DFT results

We ran DFT-r2SCAN on a (1 1 0)-oriented surface of In7GeIrO8 in F-43m (a half layer of In4O2 termination above O, from the bulk band edges) and found that its VBM depth below vacuum is 4.88 eV.